Calculated properties

| Crystal | Symmetry | System | Method | Remark | Result |
|---|---|---|---|---|---|
| ordered HfS1.5Se0.5 | Pm | - | GLLB-SC | - | calculated bandgap 1.71 eV |
| MgLuAlO4 | R3m | (11-20) face, 6.7 Å thick layer | BEEF-vdW | doubtful: it includes the strain energy of another functional's geometry | surface formation energy 1.14 J/m^2 |
| SnBi3AsS7 | Cm | - | DFT-HSE06 | - | calculated bandgap 0.22 eV |
| ordered WS1.5Te0.5 | P2/m | neutral vacant sulfur site (site 2 of 3), 24-atom cell, chemical potentials of the pure elements | LAK | doubtful: it includes the strain energy of another functional's geometry | ΔEf 3.23 eV |
| Pd3Bi | Pmma | phosphorus at the bismuth position (site 2 of 2), 1-in-8 replacement | DFT-r2SCAN | - | density of electronic states g(E) within roughly 0.4 eV on either side of the Fermi level 0.493 states/eV per atom |
| Hf5RuZn4 | P4/mmm | zirconium at the hafnium position (site 1 of 3), 1-in-20 replacement | WC | doubtful: it includes the strain energy of another functional's geometry | energy of substitution -0.11 eV |
| Hf6N2O | P-31m | - | optB88-vdW | - | density of electronic states g(E) within roughly 0.4 eV on either side of the Fermi level 0.664 states/eV per atom |
| Ca4PdIn | C2/c | (001) surface, 11.2 Å film | DFT-HSE06 | - | electron work function 2.94 eV |
| Sc4PdNi2Cu | R-3m | neutral copper on the scandium site (next to 3 Cu, 4 Ni and 1 Pd), 32-site supercell | DFT-PBEsol | - | density of electronic states g(E) within roughly 0.4 eV on either side of the Fermi level 0.674 states/eV per atom |
| YScIn2N4 | P2/m | lead at the scandium position, 1-in-4 replacement | DFT-PBEsol | - | a 5.660 Å; lattice constant b 3.356 Å; c 5.798 Å; average distance from the dopant site to its 6 nearest neighbors 2.438 Å; ΔV_atom/V_atom 2.404 % |
| ordered Sr0.8Ca0.2Te | I4/mmm | (110) face, 6.6 Å thick layer | DFT-PBEsol | - | EA 2.76 eV |
| K3LaBr6 | R-3 | strontium at the potassium position (site 1 of 2), 1-in-12 replacement | r2SCAN+rVV10 | - | energy of substitution 0.73 eV |
| IrIn2BiO8 | Cmmm | neutral vacant oxygen site (next to 1 Bi, 1 In and 1 Ir), 24-site supercell | DFT-r2SCAN | not the ground state | M_tot per cell 4 μB; largest on-site spin moment 0.932 μB |
| ordered HgSe0.5Te0.5 | I-42d | (110) face, 4.5 Å thick layer | DFT-HSE06 | - | EA 3.73 eV |
| CuAl2-type CuIn2 | I4/mcm | - | DFT-r2SCAN | - | average volume per atom 19.5 A^3/atom |
| Sr2Zr2Sb2OF2 | I4/mmm | - | DFT-HSE06 | - | density of electronic states g(E) within roughly 0.4 eV on either side of the Fermi level 0.230 states/eV per atom |